First-principles data

Cd1 Pb1 S3 Sn1 (P3m1) by r2SCAN (remark: without LO-TO splitting) -> top zone-centre optical mode 249 cm⁻¹
Ba3V2O8 (R-3m), at 8 GPa by PBEsol (remark: without LO-TO splitting) -> top zone-centre optical mode 892 cm⁻¹
Cr2 Mo1 N4 V1 (P3m1) by MACE-MPA-0 (machine-learned potential) (remark: without LO-TO splitting) -> top zone-centre optical mode 540 cm⁻¹
Hg2 Mg2 Sr1 (I4/mmm) by r2SCAN (remark: without LO-TO splitting) -> top zone-centre optical mode 239 cm⁻¹
Au2 In1 Sb1 Sn2 (P-4m2) by PBEsol (remark: without LO-TO splitting) -> top zone-centre optical mode 142 cm⁻¹
scandium dioxide (P-1) by PBEsol (remark: without LO-TO splitting) -> top zone-centre optical mode 1041 cm⁻¹
eta-AuSn4 (Ccce), +0.8% uniaxial strain along [001] by MACE-MPA-0 (machine-learned potential) (remark: without LO-TO splitting) -> top zone-centre optical mode 121 cm⁻¹
Cd3 Ir2 (P-3m1), on the lattice of Ir2In3 by PBEsol (remark: without LO-TO splitting) -> top zone-centre optical mode 220 cm⁻¹